Bi₂Mg₃CaN₆ [P1]
functional: HSE06 hybrid DFT
theoretical direct gap E_g,dir: 1.642 eV